Calculated properties

compound & space group & system & functional & remark & result \\
\hline
lanthanum zirconium nickel germanide (LaZrNi2Ge2) & P-3m1 & (11-20) slab, t_film = 4.2 Å & DFT-r2SCAN & - & mean distance to the nearest neighbour 2.522 Å; distance between the film's outermost nuclei 2.263 Å; shortest distance between two atoms 2.421 Å \\
lacunar spinel GaV4Se8(001) surface & F-43m & t_film = 10.0 Å & DFT-PBEsol & - & surface energy 0.37 J/m² \\
barium magnesium arsenide (BaMg2As2) & I4/mmm & (100) slab, t_film = 17.2 Å & DFT-PBEsol & - & surface energy 0.96 J/m² \\
Ba3Au2Ge4 & - & (001) film, about 9 Å thick (on the ordered crystal's own axes), with Sr for the outermost Ba & DFT-HSE06 & - & calculated band gap 0.00 eV \\
magnesium gallium telluride (MgGa2Te4) & I-42m & - & MACE-MPA-0 (machine-learned potential) & - & lowest optical phonon at the zone centre (negative if imaginary) 57.46 cm⁻¹ \\
Co-Pt-Ni-Al compound Co2PtNi2Al5 & P4mm & neutral Pt_Al (next to 5 Al, 4 Ni and 4 Pt), pure-element reservoirs, 40-atom supercell & MACE-MPA-0 (machine-learned potential) & - & formation energy 0.62 eV \\
Ca-Pd-Au compound CaPd3Au & Imma & neutral Au_i, 30-atom simulation cell & DFT-HSE06 & - & density of states within about 0.4 eV of the Fermi level 0.321 states/eV per atom \\
NbZr3Si4C8 & Pm & P_C (site 1 of 8), 1 of 16 replaced & PBEsol+DMFT & - & largest lasting moment of a d shell in the paramagnet 0.159 μB; largest instantaneous moment of a d shell 1.678 μB \\
BaCu2P4 & Fddd & (010) surface, 5.0 Å film & DFT-r2SCAN & - & mean distance to the nearest neighbour 2.370 Å; distance between the film's outermost nuclei 3.861 Å; shortest distance between two atoms 2.222 Å \\
tantalum titanium carbide (TaTi3C4) & Cmmm & Sc_Ti (site 1 of 2), 1 of 12 replaced & DFT-HSE06 & - & density of states within about 0.4 eV of the Fermi level 0.151 states/eV per atom \\
La5Pd2Au & I4/mcm & - & HSE12s & - & density of states within about 0.4 eV of the Fermi level 0.946 states/eV per atom \\
Zr-Fe-Zn compound Zr5FeZn4 & P4/mmm & - & DFT-r2SCAN & - & density of states within about 0.2 eV of the Fermi level 0.407 states/eV per atom; spin polarisation near the Fermi level 10.21 %; largest spin moment on one atom 1.805 μB \\
titanium nickel silicide (TiNi3Si8) & R-3m & - & optB88-vdW & - & density of states within about 0.4 eV of the Fermi level 0.402 states/eV per atom \\
TlCaTeI & - & Se_I in a sheet, 1 of 9 replaced & r2SCAN+D3(BJ) & doubtful & ionization potential 6.20 eV \\
CuGeAsSe(11-20) surface & R3m & t_film = 7.9 Å & DFT-r2SCAN & - & calculated band gap 0.39 eV \\
Pd-Al compound Pd8Al & I4/mmm & - & LAK & doubtful: it includes the strain energy of another functional's geometry & formation energy -0.22 eV per atom \\